## Σ5 (001) twist grain boundary in fluorite CoSi2
r2SCAN meta-GGA results
remark: a lower structure may exist
shortest Co-Co distance: 2.57 Å
shortest Co-Si distance: 2.16 Å
shortest Si-Si distance: 2.45 Å